crystal	symmetry	functional	result
Nb$_2$V$_2$C$_3$	C2/m	r2SCAN meta-GGA	percentage lattice strain Δa/a at 1% volume dilatation 0.29; Δb/b (%) per 1% ΔV/V 0.33; relative change in cell parameter c (%) for a relative volume change of 1% 0.38
FeNbF$_6$	P-1	r²SCAN+U	percentage lattice strain Δa/a at 1% volume dilatation 0.63; Δb/b (%) per 1% ΔV/V 0.57; relative change in cell parameter c (%) for a relative volume change of 1% 0.09
BaMoO$_3$	P4/mmm	r²SCAN+U	percentage lattice strain Δa/a at 1% volume dilatation 0.37; relative change in cell parameter c (%) for a relative volume change of 1% 0.26
hexagonal vanadium diboride	-	r2SCAN meta-GGA	percentage lattice strain Δa/a at 1% volume dilatation 0.29; relative change in cell parameter c (%) for a relative volume change of 1% 0.43